{"compound": "Sr6Ir5O15", "space_group": "R32", "method": "r2SCAN", "ab-plane effective electron mass [m0]": 25, "electron effective mass along c [m0]": 21}
{"compound": "SrMnGe₂S₆", "space_group": "C2/c, monoclinic", "method": "r2SCAN+rVV10", "electron effective mass me* at 12° from c [m0]": 2.6, "electron effective mass along b [m0]": 2.8, "conduction-band effective mass 12° off the bc-plane normal [m0]": 5.9}
{"compound": "Cs₂CeSe₂I₂", "space_group": "I4/mmm, tetragonal", "method": "r2SCAN+rVV10", "ab-plane effective electron mass [m0]": 31}
{"compound": "C5H5Cs", "space_group": "Pnma", "method": "r2SCAN+rVV10", "a-axis electron effective mass [m0]": 0.88, "electron effective mass along b [m0]": 1.2, "electron effective mass along c [m0]": 3.0}
{"compound": "C₂₄H₁₆Cl₄I₂N₄O₄Ru₂", "space_group": "P1̄, triclinic", "method": "r2SCAN+rVV10", "electron effective mass me* at 14° from a [m0]": 3.9, "effective mass of electrons (25° from the normal to the a–c plane) [m0]": 4.6, "effective mass of electrons at an angle of 12° to [11̄1̄] [m0]": 28}
{"compound": "YCrSeO₆", "space_group": "P3̄1c, trigonal", "method": "r2SCAN+U", "ab-plane effective electron mass [m0]": 2.2, "electron effective mass along c [m0]": 1.4}
{"compound": "Co2OF3", "space_group": "Imma", "method": "r2SCAN+U", "electron effective mass along c [m0]": 4.4, "electron effective mass along b [m0]": 6.8, "a-axis electron effective mass [m0]": 12}
{"compound": "AlF3", "space_group": "Cmmm", "method": "r2SCAN", "electron effective mass along b [m0]": 0.57, "electron effective mass along c [m0]": 0.60, "a-axis electron effective mass [m0]": 0.61}
{"compound": "BaCa2MoO6", "space_group": "R-3", "method": "r2SCAN", "ab-plane effective electron mass [m0]": 1.5, "electron effective mass along c [m0]": 1.8}
{"compound": "ordered YAgTe₁.₅S₀.₅", "space_group": "Cm, monoclinic", "method": "r2SCAN+rVV10", "electron effective mass perpendicular to the ab plane [m0]": 0.30, "electron effective mass along b [m0]": 0.74, "a-axis electron effective mass [m0]": 4.9}
{"compound": "ordered CuIn₀.₅Al₀.₅Te₂", "space_group": "I4̄, tetragonal", "method": "r2SCAN+rVV10", "ab-plane effective electron mass [m0]": 0.18, "electron effective mass along c [m0]": 0.24}
{"compound": "KAlW₂O₈", "space_group": "P3̄m1, trigonal", "method": "r2SCAN", "ab-plane effective electron mass [m0]": 5.0, "electron effective mass along c [m0]": 10}
{"compound": "Cu3TaTeS3", "space_group": "R3m", "method": "r2SCAN", "ab-plane effective electron mass [m0]": 1.2, "electron effective mass along c [m0]": 1.1}
{"compound": "CuMgCoO4", "space_group": "Imma", "method": "r2SCAN+U", "electron effective mass along b [m0]": 1.1, "a-axis electron effective mass [m0]": 1.3, "electron effective mass along c [m0]": 9.3}
{"compound": "ordered Cs₀.₅Li₁.₅NpS₃", "space_group": "C2/m, monoclinic", "method": "r2SCAN+rVV10", "electron effective mass along b [m0]": 5.0, "a-axis electron effective mass [m0]": 14}
{"compound": "KNH₂SO₃", "space_group": "Pbcm, orthorhombic", "method": "r2SCAN", "electron effective mass along c [m0]": 0.51, "electron effective mass along b [m0]": 0.56, "a-axis electron effective mass [m0]": 0.56}
{"compound": "Cs2ZnTeS", "space_group": "P21/m", "method": "r2SCAN+rVV10", "electron effective mass along b [m0]": 0.17, "conduction-band effective mass along the bc-plane normal [m0]": 0.38, "electron effective mass along c [m0]": 0.67}
{"compound": "C₅H₁₁NO", "space_group": "P2₁/c, monoclinic", "method": "r2SCAN+rVV10", "electron effective mass along c [m0]": 9.1, "electron effective mass along b [m0]": 13}
{"compound": "FeGaTeO₆", "space_group": "P3̄1c, trigonal", "method": "r2SCAN+U", "ab-plane effective electron mass [m0]": 4.9, "electron effective mass along c [m0]": 25}
{"compound": "LiPuO₂(AsO₄)", "space_group": "P1̄, triclinic", "method": "r2SCAN", "effective electron mass along a direction 3° from [010] [m0]": 7.3, "effective mass of electrons at an angle of 10° to [101̄] [m0]": 48}
{"compound": "NaB₁₃C₂", "space_group": "Imma, orthorhombic", "method": "r2SCAN", "electron effective mass along b [m0]": 0.65, "a-axis electron effective mass [m0]": 1.3, "electron effective mass along c [m0]": 2.8}
{"compound": "CaYO2Cl", "space_group": "C2/m", "method": "r2SCAN", "effective mass of electrons at an angle of 9° to [101̄] [m0]": 0.42, "electron effective mass along b [m0]": 0.48, "conduction-band effective mass at 21° from the normal to the (001) plane [m0]": 0.52}
{"compound": "Mg₄Sb₂O", "space_group": "I4/mmm, tetragonal", "method": "r2SCAN", "ab-plane effective electron mass [m0]": 0.34, "electron effective mass along c [m0]": 0.18}
{"compound": "InPS₄", "space_group": "P4̄2c, tetragonal", "method": "r2SCAN+rVV10", "ab-plane effective electron mass [m0]": 1.1, "electron effective mass along c [m0]": 0.70}
{"compound": "C₁₀H₁₆O", "space_group": "P2₁, monoclinic", "method": "r2SCAN+rVV10", "electron effective mass along b [m0]": 7.7, "effective mass of electrons at an angle of 8° to [101̄] [m0]": 16}
{"compound": "Cs₂PbCu₂Cl₆", "space_group": "C2/m, monoclinic", "method": "r2SCAN+rVV10", "electron effective mass along b [m0]": 0.36, "electron effective mass me* at 12° from c [m0]": 0.37, "conduction-band effective mass 12° off the bc-plane normal [m0]": 0.47}
{"compound": "Na₂Sc₂ZrS₆", "space_group": "C2/m, monoclinic", "method": "r2SCAN", "electron effective mass me* at 3° from a [m0]": 0.56, "electron effective mass along b [m0]": 0.69, "conduction-band effective mass at 3° from the normal to the (001) plane [m0]": 1.4}
{"compound": "La₃SbO₃", "space_group": "C2/m, monoclinic", "method": "r2SCAN", "conduction-band effective mass at 2° from the normal to the (001) plane [m0]": 0.66, "electron effective mass me* at 2° from a [m0]": 1.4, "electron effective mass along b [m0]": 3.9}
{"compound": "ordered Ag₂Se₀.₅S₀.₅", "space_group": "I4₁md, tetragonal", "method": "r2SCAN+rVV10", "ab-plane effective electron mass [m0]": 0.31, "electron effective mass along c [m0]": 0.17}
{"compound": "CdNpO₄", "space_group": "Cmmm, orthorhombic", "method": "r2SCAN", "electron effective mass along c [m0]": 1.6, "a-axis electron effective mass [m0]": 6.2, "electron effective mass along b [m0]": 9.7}
{"compound": "Lu₃TaO₇", "space_group": "Cmcm, orthorhombic", "method": "r2SCAN", "electron effective mass along c [m0]": 0.94, "a-axis electron effective mass [m0]": 32}
{"compound": "NaPbVO₅", "space_group": "C2/c, monoclinic", "method": "r2SCAN", "electron effective mass me* at 2° from c [m0]": 0.57, "electron effective mass along b [m0]": 1.1, "conduction-band effective mass 2° off the bc-plane normal [m0]": 2.0}